Simulation summary

[r2SCAN+rVV10] Nb2Bi2O (space group I4/mmm): magnetic moment per atom = 0.0 μB/atom
[DFT (r2SCAN)] tetragonal CuAl2VN4 (copper aluminum vanadium nitride) (space group I-42m, #121), (101) face (remark: may be polar): surface energy γ = 2.2 J/m^2
[DFT (r2SCAN)] CsK3 (space group P63/mmc), (10-10) surface: surface energy γ = 0.1 J/m^2
[DFT (r2SCAN)] cubic Ni2BeAl intermetallic (space group Fm-3m, #225), (331) face, no spin: surface energy γ = 2.2 J/m^2
[DFT (r2SCAN)] tetragonal Sc8ZrN9 (scandium zirconium nitride) (space group I4/mmm, #139): shear modulus μ = 173 GPa, elastic modulus = 411 GPa
[r2SCAN+rVV10] rhombohedral (SF6)(F2) (space group R-3, #148): formation energy per atom = -1.5 eV atom⁻¹
[DFT (r2SCAN)] Co3Al3Si (space group R-3m), (11-20) surface: surface energy γ = 1.9 J/m^2
[hybrid DFT (HSE06)] Rb15Ga(BF4)Br15 (space group R3m): calculated smallest valence-to-conduction band separation at the same k-point = 4.88 eV, calculated E_g^SOC = 4.73 eV
[DFT (r2SCAN)] triclinic Cs18Ti4O17 (cesium titanium oxide) (space group P-1, #2): shear modulus μ = 9 GPa, elastic modulus = 23 GPa
[hybrid DFT (HSE06)] orthorhombic Cd3Zn5O8 (cadmium zinc oxide) (space group Pmc21, #26): calculated smallest valence-to-conduction band separation at the same k-point = 1.81 eV, calculated E_g^SOC = 1.79 eV, density ρ = 6.14 g/cm³, energy relative to the most stable decomposition products = 12 meV per atom
[r2SCAN+rVV10] NaNbTe2 (space group P63/mmc), (10-10) surface: surface energy γ = 0.6 J/m^2
[r2SCAN+rVV10] rhombohedral Cs2Ba3Ag18 intermetallic (space group R-3m, #166): magnetic moment per atom = 0.0 μB/atom
[r2SCAN+D4] trigonal Th2SiTe2 (space group P-3m1, #164): density ρ = 7.03 g/cm³, energy relative to the most stable decomposition products = 179 meV per atom
[DFT (r2SCAN)] hcp metallic rhodium: magnetic moment per atom = 0.0 μB/atom
[r2SCAN+U] monoclinic ferrous oxide (space group C2/c, #15): shear modulus μ = 62 GPa, elastic modulus = 165 GPa [observed: FeO (cubic, Fm-3m): shear modulus 46.8 GPa (single crystal, isotropic average from single-crystal constants, nonstoichiometric wüstite, zero-pressure value of linear fit, GHz ultrasonic interferometry)]
[DFT (r2SCAN)] monoclinic K2TlIn9Ga6O24 (space group C2/m, #12): flatness of the Wulff construction = 2.72, relative area of the most exposed facet family in the Wulff construction = 64 %